* the gas-phase reaction GeMe2F2 → GeMeF2 + Me: PBE0-D3(BJ) bond dissociation enthalpy (BDE) at 298 K 335.2 kJ mol⁻¹, reaction entropy at 298 K and 1 bar 167 J/(mol K)
* the gas-phase reaction WF5(OtBu) → WF5 + OtBu: ωB97M(2)//PBE0-D3(BJ) (remark: not checked against measurements) bond dissociation enthalpy (BDE) at 298 K 405.9 kJ mol⁻¹
* gas-phase reaction Ti(NMe2)3(NEt2) → Ti(NMe2)3 + NEt2: PBE0-D3(BJ) (remark: not checked against measurements) bond dissociation enthalpy (BDE) at 298 K 311.5 kJ mol⁻¹, reaction entropy at 298 K and 1 bar 188 J/(mol K)
* gas-phase reaction CrO2Et2 → CrO2Et + Et: r2SCAN-D4//PBE0-D3(BJ) bond dissociation enthalpy (BDE) at 298 K 192.1 kJ mol⁻¹
* the gas-phase reaction SI → S + I: r2SCAN-D4//PBE0-D3(BJ) (remark: not checked against measurements; spin-orbit coupling is treated only roughly) bond dissociation enthalpy (BDE) at 298 K 231.4 kJ mol⁻¹
* gas-phase reaction TeMe(OH) → TeMe + OH: ωB97M-V//PBE0-D3(BJ) (remark: not checked against measurements; spin-orbit coupling is treated only roughly) bond dissociation enthalpy (BDE) at 298 K 256.4 kJ mol⁻¹, reaction Gibbs energy, Δ_rG, at T = 298 K and p = 1 bar 217 kJ mol⁻¹, reaction Gibbs energy, Δ_rG, at T = 500 K and p = 1 bar 190 kJ mol⁻¹, reaction Gibbs energy, Δ_rG, at T = 700 K and p = 1 bar 163 kJ mol⁻¹
* the gas-phase reaction In(dmamp) → In + dmamp, dmamp: 1-dimethylamino-2-methyl-2-propoxo: r2SCAN-D4//PBE0-D3(BJ) (remark: not checked against measurements; spin-orbit coupling is treated only roughly) bond dissociation enthalpy (BDE) at 298 K 337.8 kJ mol⁻¹
* gas-phase reaction InH2Cl → InHCl + H: ωB97M(2)//PBE0-D3(BJ) (remark: not checked against measurements) bond dissociation enthalpy (BDE) at 298 K 290.9 kJ mol⁻¹
* the gas-phase reaction InBr3(PH3) → InBr3 + PH3: ωB97M-V//PBE0-D3(BJ) (remark: this method missed its lab check) bond dissociation enthalpy (BDE) at 298 K 59.3 kJ mol⁻¹, reaction Gibbs energy, Δ_rG, at T = 298 K and p = 1 bar 20 kJ mol⁻¹, reaction Gibbs energy, Δ_rG, at T = 500 K and p = 1 bar -9 kJ mol⁻¹, reaction Gibbs energy, Δ_rG, at T = 700 K and p = 1 bar -37 kJ mol⁻¹
* gas-phase reaction MnCp(CO)2(SMe2) → MnCp(CO)(SMe2) + CO: ωB97M(2)//PBE0-D3(BJ) (remark: this method missed its lab check; far from the other functionals) bond dissociation enthalpy (BDE) at 298 K 285.9 kJ mol⁻¹
* gas-phase reaction Rh(iPr-amd)(C2H4)2 → Rh(iPr-amd)(C2H4) + C2H4, iPr-amd: N,N'-diisopropylacetamidinato: r2SCAN-D4//PBE0-D3(BJ) (remark: not checked against measurements) bond dissociation enthalpy (BDE) at 298 K 163.2 kJ mol⁻¹
* gas-phase reaction PbH3 → PbH2 + H: ωB97M-V//PBE0-D3(BJ) bond dissociation enthalpy (BDE) at 298 K 138.0 kJ mol⁻¹, reaction Gibbs energy, Δ_rG, at T = 298 K and p = 1 bar 107 kJ mol⁻¹, reaction Gibbs energy, Δ_rG, at T = 500 K and p = 1 bar 86 kJ mol⁻¹, reaction Gibbs energy, Δ_rG, at T = 700 K and p = 1 bar 64 kJ mol⁻¹
* gas-phase reaction Ga(tfac) → Ga + tfac, tfac: trifluoroacetylacetonato: PBE0-D3(BJ) (remark: not checked against measurements) bond dissociation enthalpy (BDE) at 298 K 419.6 kJ mol⁻¹, reaction entropy at 298 K and 1 bar 138 J/(mol K)
* gas-phase reaction Hf(NMe2)3(OtBu) → Hf(NMe2)3 + OtBu: r2SCAN-D4//PBE0-D3(BJ) (remark: not checked against measurements) bond dissociation enthalpy (BDE) at 298 K 490.4 kJ mol⁻¹
* gas-phase reaction SiH3Me → SiH3 + Me: PBE0-D3(BJ) bond dissociation enthalpy (BDE) at 298 K 359.3 kJ mol⁻¹, reaction entropy at 298 K and 1 bar 156 J/(mol K)
* gas-phase reaction InMe2(acac) → InMe(acac) + Me, acac: acetylacetonato: PBE0-D3(BJ) (remark: not checked against measurements) bond dissociation enthalpy (BDE) at 298 K 267.4 kJ mol⁻¹, reaction entropy at 298 K and 1 bar 157 J/(mol K)